The (010) surface of LaN2 (C2/c) (4.1 Å film) was studied in PBEsol, where its vacuum work function equals 2.39 eV.
Within PET-MAD-S 1.6 (machine-learned potential), the (100) surface plane of BaRhPdSb$_{2}$ (#129) (9.4 Å film) is found to have a surface energy γ of 0.73 J/m^2.